hexagonal LaPd2Al3 intermetallic [#191], (0001)-oriented surface, sites: 1 by RPA, on RPBE's structures -> ΔE_H* (RPA) -0.53 eV
cubic DyZrPd6 intermetallic [#225], (111)-oriented surface, sites: 2 by RPA, on RPBE's structures -> ΔE_H* (RPA) -0.81 eV, E_ads^RPA(CO) -1.18 eV, ΔE_H* − ΔE_CO* at the RPA level 0.36 eV
trigonal BiCo2O6 (bismuth cobalt oxide) [#162], (10-11)-oriented surface, sites: 1 by RPA, on RPBE's structures (remark: relaxed again to a volume 10% larger than its try's) -> ΔE_H* (RPA) -1.85 eV, E_ads^RPA(OOH) 4.40 eV, ΔE_H* − ΔE_OOH* at the RPA level -6.26 eV
orthorhombic YThPd2 intermetallic [#38], (001)-oriented surface, sites: 1 by RPA, on RPBE's structures -> ΔE_H* (RPA) -0.54 eV
orthorhombic SrNb2O4 (strontium niobium oxide) [#57], (010)-oriented surface, sites: 1 by RPA, on RPBE's structures -> ΔE_H* (RPA) 0.22 eV
B31 NiSi, (011)-oriented surface by RPA, on RPBE's structures -> ΔE_H* (RPA) -0.57 eV, E_ads^RPA(CO) -0.50 eV, ΔE_H* − ΔE_CO* at the RPA level -0.08 eV
rhombohedral TiVC2 (titanium vanadium carbide) [#166], (10-14)-oriented surface, sites: 1 by RPA, on RPBE's structures -> ΔE_H* (RPA) 0.00 eV, ΔE_N* (RPA) 0.47 eV, RPA adsorption energy of H relative to that of N -0.47 eV
half-Heusler MgPdSb [F-43m], (110) surface by RPA, on RPBE's structures -> ΔE_H* (RPA) 0.01 eV
full-Heusler FeCo2Si, (110)-oriented surface, sites: 1 by RPA, on RPBE's structures -> ΔE_H* (RPA) -0.48 eV, ΔE_N* (RPA) 0.33 eV, RPA adsorption energy of H relative to that of N -0.81 eV
SrPtGe3 [I4mm], (112) surface, sites: 1 by RPA, on RPBE's structures -> ΔE_H* (RPA) -0.09 eV
InTaO3 [C2/m], (001) surface, sites: 1 by the study of adsorption in the RPA (on RPBE's orbitals and r2SCAN's structures) -> ΔE_H* (RPA) 0.82 eV
tetragonal La2Pd4GaGe3 (lanthanum palladium gallium germanide) [#99], (001)-oriented surface, sites: 1 by RPA, on RPBE's structures -> ΔE_H* (RPA) -0.15 eV